- Al2Cl8Zn in C2/m: r²SCAN+rVV10 average Bader volume of Zn 10.4 Å^3, average Bader volume of Al 4.6 Å^3, average Bader volume of Cl 31.9 Å^3